Compound; Space group; Case; Theory; Remark; Result
rhombohedral InGa3P4; R3m, #160; +1.2% uniaxial deformation along [1-100]; DFT-PBE; -; "hole conductivity effective mass (directional harmonic mean) 0.198 m₀; ΔE vs. the undeformed cell 1.043 meV/atom; σ_uniaxial (tensile > 0) 1.341 GPa"
tetragonal LaScO3 (lanthanum scandate); I4/mcm, #140; -; DFT-PBE; -; hole conductivity effective mass (directional harmonic mean) 0.799 m₀
trigonal AsCuS2; P3m1, #156; -; WC; -; "hole conductivity effective mass (directional harmonic mean) 0.323 m₀; polycrystalline shear modulus in the Voigt-Reuss-Hill approximation 32.99 GPa; Hill-averaged Young's modulus 88.30 GPa; elastic stiffness coefficient c11 143.9 GPa; elastic stiffness coefficient c12 56.76 GPa"
trigonal Cu2InAlO4; P-3m1, #164; -; DFT-PBE; doubtful; hole conductivity effective mass (directional harmonic mean) 3.362 m₀
Na2Ba2H3F3; P-4m2; -; DFT-PBEsol; -; hole conductivity effective mass (directional harmonic mean) 2.019 m₀
orthorhombic Al4HfTiO10; Amm2, #38; (001) plane strained biaxially by +2.4%, remaining dimensions unchanged; DFT (r2SCAN); -; hole conductivity effective mass (directional harmonic mean) 1.111 m₀
rhombohedral ScGaAl2O6; R3, #146; (10-10) plane strained biaxially by +3.6%, remaining dimensions unchanged; DFT (LDA); doubtful; hole conductivity effective mass (directional harmonic mean) 1.248 m₀
InS (indium monosulfide); -; 2D sheet, ΔL/L0 = +1.6% along the in-plane direction orthogonal to a shortest lattice vector, other dimensions clamped; PBEsol+D3(BJ); doubtful; hole conductivity effective mass (directional harmonic mean) 3.089 m₀